Crystal	Symmetry	System	Functional	Remark	Result	expt.
PtPd2Zn	Pmmm	with the lattice vectors of PtPd2Al	HSE06	-	computed energy gap 0.00 eV	-
WAlN2	P3m1	-	HSE06	-	electronic DOS in a window of about ±0.2 eV centered on the Fermi energy 0.555 states/eV per atom; ⟨vF⟩ 2.795 10⁵ m/s; G_VRH 112.8 GPa; Young's modulus (Voigt–Reuss–Hill average) 296.8 GPa; C11 410.2 GPa; C12 175.0 GPa	-
NiAs-type TiS	-	-	PBEsol	without LO-TO splitting	highest optical phonon frequency at Γ 362 1/cm	-
PdAg2Br6	P-31m	-	evGW0@r2SCAN	-	computed minimum direct energy gap 1.062 eV	-
LaIrGe	I41md	-	r²SCAN	-	ρ(300 K) 82.4 μΩ cm	-
BaMgB2O5	C2	(100)-plane biaxial strain: +0.5%	HSE06	-	longest Ba–neighbour distance in the first coordination sphere 3.099 Å; (100) out-of-plane strain -0.376 %	-
SrCaNBr	P63mc	-	HSE06	-	computed minimum direct energy gap 3.359 eV	-
BiSbSTe2	Cm	uniaxial [010] strain of +1%	r2SCAN+D3(BJ)	-	lowest optical phonon frequency at Γ (imaginary shown as negative) -40.61 1/cm	-
Cd5ZnSeS3Te2	Cm	(010)-plane biaxial strain: -3%	HSE06	-	longest Cd–neighbour distance in the first coordination sphere 2.805 Å; (010) out-of-plane strain 3.235 %	-
Y3ZnAl2	P4/mmm	-	PET-MAD-S 1.6 (machine-learned potential)	-	bulk modulus B 62 GPa	-
InGeSbS	P3m1	-	HSE06+D3(BJ)	doubtful: the cell may not be fully relaxed	conduction-band effective mass 0.12 m₀	-
MnF3	Pm-3m	-	HSE06	-	net spin moment 1.00 μ_B/atom	-
BaRh2GaAs	I4mm	(100)-plane biaxial strain: -1%	HSE06	-	computed energy gap 0.00 eV	-
HfRhCuSi2	I-4m2	-	r²SCAN	without LO-TO splitting	highest optical phonon frequency at Γ 527 1/cm	-
Cs2ThBr5I	I4mm	-	r2SCAN+D3(BJ)	-	formation energy per atom -2.22 eV atom⁻¹	-
IrNiGe4	P4/mmm	-	HSE06	-	electronic DOS in a window of about ±0.4 eV centered on the Fermi energy 0.227 states/eV per atom; Γ-point frequency of the computational cell's topmost phonon branch 245.9 1/cm	-
CsTlCaBrI3	Imm2	-	r²SCAN	-	conduction-band effective mass 0.82 m₀	-
hexagonal close-packed K	-	-	r²SCAN	-	bulk modulus B 4 GPa	K (bcc, Im-3m): bulk modulus 3.1 GPa (298 K)
Sr2Bi2O7	Imma	(010)-plane biaxial strain: +1%	MACE-MPA-0 (machine-learned potential)	-	lowest optical phonon frequency at Γ (imaginary shown as negative) 39.17 1/cm	-
VRh7	Fm-3m	-	PBEsol+DMFT	-	maximum long-time d-shell magnetic moment in the paramagnetic phase 0.351 Bohr magnetons; maximum short-time (τ = 0) d-shell moment 1.923 Bohr magnetons; quasi-particle mass in units of the bare band mass 1.239	-
LiRhS2	P-3m1	-	PET-MAD-S 1.6+D3(BJ) (machine-learned potential)	without LO-TO splitting	highest optical phonon frequency at Γ 371 1/cm	-
Hf2Mn3Ga	R-3m	+1% biaxial strain in the (0001) plane	HISS	-	lowest optical phonon frequency at Γ (imaginary shown as negative) 103.6 1/cm	-
NiGa2Se4	P-42m	-	PBEsol	-	computed energy gap 0.00 eV	-
K2AlO2F	P-3m1	-	BEEF-vdW	-	conduction-band effective mass 0.43 m₀	-